Simulation summary

| compound | system | theory | remark | result |
|---|---|---|---|---|
| bare W(100) slab | one impact of a neutral 8 eV He atom, normal impact, aim point at in-plane distances of 1.46 and 1.59 Å from two outermost-layer W atoms, sample at 0 K, depths referenced to the topmost host atom, negative outward | r2SCAN molecular dynamics | one trajectory, not a mean | gain in potential energy (at 0.7 fs) 0.06 eV; gain in potential energy (at 4 fs) 0.21 eV; gain in potential energy (at 7.4 fs) 0.62 eV; gain in potential energy (at 10.9 fs) 1.62 eV; gain in potential energy (at 14.9 fs) 4.15 eV; gain in potential energy (at 20.5 fs) 5.92 eV |
| (0001) surface of graphite | one impact of a neutral 42 eV Ar atom, normal impact, aim point at in-plane distances of 0.70 and 0.72 Å from two outermost-layer C atoms, sample at 0 K, depths referenced to the topmost host atom, negative outward | r2SCAN molecular dynamics | one trajectory, not a mean | gain in potential energy (at 171.7 fs) 13.38 eV; gain in potential energy (at 254.2 fs) 12.46 eV |
| Si(110) surface with every top-layer atom capped by a single H | recoil ejection of SiH from the surface, T = 0 K, supercell area 1.25 nm², one trajectory following a 10.53 eV outward normal recoil of the whole SiH species, with its Si atom 1.22 Å deeper than the topmost atom and 3 Si–Si bonds to the surface | r2SCAN molecular dynamics | - | gain in potential energy (at 6.55 fs) 0.98 eV; gain in potential energy (at 13.41 fs) 2.75 eV; gain in potential energy (at 21.27 fs) 4.57 eV; gain in potential energy (at 29.22 fs) 5.99 eV; gain in potential energy (at 42.22 fs) 6.70 eV; gain in potential energy (at 55.64 fs) 7.33 eV |
| bare Pt(111) slab | one impact of a neutral 14.3 eV Xe atom, 45° off-normal incidence, aimed along a line 1.31 Å from one top-layer Pt atom and 1.61 Å from another, substrate temperature 0 K, depths relative to the highest substrate atom, negative above it | r2SCAN molecular dynamics | one trajectory, not a mean | gain in potential energy (at 324.6 fs) 2.71 eV |